r2SCAN+rVV10 run on Y-substituted polar orthorhombic Hf0.5Zr0.5O2 with Y on 12.5% of cation sites and 3.12% of the O sites vacant to compensate it, (001) film, -2% biaxial strain, one Hf14Zr14Y4O62 SQS finished: mean Bader charge on Y atoms = 2.24 e, mean Bader charge on Hf atoms = 2.72 e, mean Bader charge on Zr atoms = 2.68 e, mean Bader charge on O atoms = -1.36 e
r2SCAN+rVV10 run on Y-substituted polar orthorhombic ZrO2 with Y on 6.25% of cation sites and 1.56% of the O sites vacant to compensate it, (111) film, 0% biaxial strain, one Zr30Y2O63 SQS finished: mean Bader charge on Y atoms = 2.24 e, mean Bader charge on Zr atoms = 2.69 e, mean Bader charge on O atoms = -1.35 e
r2SCAN+rVV10 run on Y-substituted polar orthorhombic Hf0.5Zr0.5O2 with Y on 6.25% of cation sites and 1.56% of the O sites vacant to compensate it, (111) film, +3% biaxial strain, one Hf15Zr15Y2O63 SQS finished: mean Bader charge on Y atoms = 2.25 e, mean Bader charge on Hf atoms = 2.73 e, mean Bader charge on Zr atoms = 2.69 e, mean Bader charge on O atoms = -1.36 e
r2SCAN+rVV10 run on monoclinic (P21/c) HfO2 with Y on 6.25% of the cation sites and compensating vacancies on 1.56% of the O sites, clamped to the polar phase's (001) plane at -1% biaxial strain, in its own lowest orientation, one quasi-random Hf30Y2O63 cell finished: mean Bader charge on Y atoms = 2.22 e, mean Bader charge on Hf atoms = 2.71 e, mean Bader charge on O atoms = -1.36 e
r2SCAN+rVV10 run on Y-substituted polar orthorhombic ZrO2 with Y on 12.5% of cation sites and 3.12% of the O sites vacant to compensate it, relaxed lattice parameters and positions (zero stress), one Zr28Y4O62 SQS, no configurational averaging (remark: a more distorted form of the stress-free polar phase is lower) finished: mean Bader charge on Y atoms = 2.26 e, mean Bader charge on Zr atoms = 2.68 e, mean Bader charge on O atoms = -1.35 e
r2SCAN+rVV10 run on polar orthorhombic HfO2 (space group Pca2_1) with 6.25% of the cations replaced by Y and 6.25% by Ta, (001) film, +2% biaxial strain, one Hf28Y2Ta2O64 SQS finished: mean Bader charge on Y atoms = 2.26 e, mean Bader charge on Hf atoms = 2.73 e, mean Bader charge on Ta atoms = 3.03 e, mean Bader charge on O atoms = -1.36 e
r2SCAN+rVV10 run on tetragonal (P42/nmc) HfO2 with Y on 12.5% of the cation sites and F on 6.25% of the anion sites, stress-free, one quasi-random Hf28Y4O60F4 cell (remark: the tetragonal cell is distorted, and is tetragonal only on average) finished: mean Bader charge on Y atoms = 2.26 e, mean Bader charge on Hf atoms = 2.74 e, mean Bader charge on O atoms = -1.37 e, mean Bader charge on F atoms = -0.81 e
r2SCAN+rVV10 run on polar orthorhombic HfO2 (space group Pca2_1) with 6.25% of the cations replaced by Y and 6.25% by Ta, relaxed lattice parameters and positions (zero stress), one Hf28Y2Ta2O64 SQS, no configurational averaging finished: mean Bader charge on Y atoms = 2.25 e, mean Bader charge on Hf atoms = 2.73 e, mean Bader charge on Ta atoms = 3.04 e, mean Bader charge on O atoms = -1.36 e
r2SCAN+rVV10 run on Y,Ta co-doped antipolar orthorhombic Pbca HfO2 with 12.5% Y and 12.5% Ta on the cation sites, relaxed lattice parameters and positions (zero stress), one Hf24Y4Ta4O64 SQS, no configurational averaging finished: mean Bader charge on Y atoms = 2.24 e, mean Bader charge on Hf atoms = 2.73 e, mean Bader charge on Ta atoms = 3.04 e, mean Bader charge on O atoms = -1.35 e